{"compound": "Ni_6 cluster on clean Si-Co-Si-trilayer-terminated CoSi₂(111)", "system": "not reacted with the substrate", "method": "RPBE", "remark": "the same calculation in r2SCAN+rVV10 missed its lab check; a larger cell may hold a lower, longer shape; rests on an intact structure that is metastable against reacting with the surface; the flat form isn't level", "E(heaped or upright) − E(flat-lying) [eV]": 1.83}
{"compound": "4-atom Fe cluster on TiN(111) terminated by a complete F layer at the positions of the next N layer", "system": "not reacted with the substrate", "method": "RPBE", "remark": "the same calculation in r2SCAN+rVV10 missed its lab check; rests on an intact structure that is metastable against reacting with the surface; an idealized termination", "E(heaped or upright) − E(flat-lying) [eV]": -0.50}
{"compound": "cluster of 6 Re atoms on a MoSe₂ monolayer", "system": "not reacted with the substrate", "method": "PBEsol", "remark": "the same calculation in r2SCAN+rVV10 missed its lab check", "E(heaped or upright) − E(flat-lying) [eV]": -3.34}
{"compound": "In_5 cluster on the clean GaAs(110) surface", "system": "not reacted with the substrate", "method": "r2SCAN+rVV10", "remark": "this method missed its lab check; a larger cell may hold a lower, longer shape; the program warned about an electronic state; the flat form isn't level", "E(heaped or upright) − E(flat-lying) [eV]": -0.29}
{"compound": "a 6-atom Al cluster on bare rutile TiO2(110)", "system": "unreacted with the surface", "method": "PBEsol", "remark": "the same calculation in r2SCAN+rVV10 missed its lab check; a much lower form counts as reacted only by a slightly stretched bond; rests on an intact structure that is metastable against reacting with the surface; the program warned about an electronic state; depends on the slab's thickness; the flat form isn't level", "E(heaped or upright) − E(flat-lying) [eV]": -1.65}